{"formula": "o-HfO2", "sg": "Pca21", "case": "carbon at the oxygen position paired with titanium at the hafnium position (C_O–Ti_Hf), charge -1, spin 1/2, on the O site with 3 Hf at a mean 2.10 Å, about C1 symmetry, nucleus: Ti with 1 C at 1.89 Å and 6 O at 2.07 to 2.38 Å, part of the defect, 1.89 Å from the atom with the most spin", "xc": "r²SCAN on HSE06 geometries", "remark": "transition-metal guests' couplings missed their lab check; this charge is never the stable one; much of the isotropic part may be the PAW potential's error; the electron may be partly the host's own; the orbital term is left out, and may be large; in a test radical the isotropic part was over 25% off the all-electron value", "isotropic part of the ⁴⁷Ti hyperfine tensor [MHz]": -1.27}
{"formula": "Si", "case": "substitutional arsenic impurity paired with a silicon self-interstitial (As_Si–Si_i), μ_tot(q = +2) = 1 μB, μ_tot(q = +1) = 0 μB, q = +1 in a metastable atomic configuration", "xc": "HISS", "remark": "one charge is never the lowest (negative U); it has rearranged away from the named sites; the pair isn't bound at some charges; this method missed its lab check", "(2+/+) level relative to the valence band maximum [eV]": 0.58, "(2+/+) level's depth below the conduction band minimum [eV]": 0.84}
{"formula": "InP", "case": "indium on the phosphorus site (In_P), spin-polarized, total moment 0 μB at charge state +4 and 1 μB at charge state +3", "xc": "HSE06", "remark": "one charge is never the lowest (negative U); such energies were too low in their lab check", "vertical emission energy for radiative electron capture at charge state +4 [eV]": 0.53, "Franck-Condon photoionization energy for hole release from charge +4 [eV]": 0.82}
{"formula": "amorphous InGaZnO4", "case": "O atom (bonded to 2 In and 2 Ga; 2.93 Å from the defect) at interstitial H (charge -1; as a hydroxyl; nearest metals Ga at 2.6 Å, Ga at 2.7 Å, In at 2.9 Å, Ga at 3.0 Å and Ga at 3.4 Å)", "xc": "LAK on r²SCAN geometries", "remark": "such values missed their lab check; a learned potential made the glass; metals trap two of the electrons, and in HSE06 such forms are almost never as stable as charge +1; includes a lasting rearrangement of the glass", "C_Q (e²qQ/h) of ¹⁷O [MHz]": -1.86}
{"formula": "β-Ga2O3", "sg": "C2/m", "case": "lithium at the gallium position paired with tin at the gallium position (Li_Ga–Sn_Ga), global-minimum configuration found for each charge state", "xc": "HSE06", "remark": "the supercell may bias an open shell's anisotropy; its two charges lie on unlike sites or axes; not checked against measurements", "Fermi level above E_V at which the stable charge state changes between +1 and 0, for a hydrostatic volume change of -1.5% [eV]": 1.004, "Fermi level above E_V at which the stable charge state changes between +1 and 0, for a hydrostatic volume change of +1.5% [eV]": 1.012, "thermodynamic transition level ε(+1/0) relative to the valence band maximum under -2% biaxial strain in the (001) plane [eV]": 0.924, "thermodynamic transition level ε(+1/0) relative to the valence band maximum under +2% biaxial strain in the (001) plane [eV]": 1.043, "ε(+1/0) − E_VBM under [100] uniaxial stress at -1% strain [eV]": 0.958, "ε(+1/0) − E_VBM under [100] uniaxial stress at +1% strain [eV]": 1.062}
{"formula": "bare rutile SnO2(110)", "case": "O atom (in C5H7O2; bonded to C, and to Sn of the surface; one of 2 alike) of reacted acetylacetone (enol) (split into C5H7O2 (on Sn) and H (on O)), coverage 0.78 per nm²", "xc": "PBEsol ΔSCF on r²SCAN+rVV10 geometries", "remark": "its lab check passed, but had no case like this; other products may be lower", "O 1s BE (vs. E_vac of the adsorbate-free surface, one-point calibration to experiment) [eV]": 537.61, "O 1s core-level shift with respect to the substrate line [eV]": 0.79}
{"formula": "amorphous oxide with a metal composition of In:Ga:Zn = 1:4:1", "case": "O atom (bonded to 3 In; 3.48 Å from the defect) at an O vacancy holding one H (charge +1; as H on metal; the missing O was bonded to 3 Ga; nearest metals Ga at 1.7 Å, Ga at 1.9 Å, Ga at 2.4 Å, Ga at 3.6 Å and Ga at 3.8 Å)", "xc": "LAK on r²SCAN geometries", "remark": "such values missed their lab check; a learned potential made the glass", "C_Q (e²qQ/h) of ¹⁷O [MHz]": 4.57}
{"formula": "amorphous oxide with a metal composition of In:Ga:Zn = 1:3:6", "case": "Ga atom (bonded to 4 O; to 5 O without the defect; 3.78 Å from the defect) at an O vacancy (charge +2; the missing O was bonded to 3 In and 1 Zn; nearest metals Zn at 2.4 Å, In at 2.4 Å, In at 2.5 Å, In at 2.7 Å and In at 2.9 Å)", "xc": "r2SCAN", "remark": "not checked against measurements; a learned potential made the glass; includes a lasting rearrangement of the glass; without the cell's charged background, about 0.2 eV higher per unit of positive charge; with the core hole its sign may differ", "Ga 1s BE shift (initial state only) vs. mean Ga BE of the defect-free film [eV]": -0.25, "change in the atom's initial-state Ga 1s binding energy on introducing the defect [eV]": -0.12}